Simulation summary

Task: estimate the r2SCAN meta-GGA result for Nb2W2C3 in C2/m.
Answer: avg. distance from Nb to its 5 NNs 2.218 Å

Task: estimate the HSE06 hybrid DFT result for Ca2Mg2TaNbN6 in C2, #5 (superlattice period 1 + 1).
Answer: avg. distance from Nb to its 5 NNs 2.062 Å and avg. distance from Ta to its 5 NNs 2.036 Å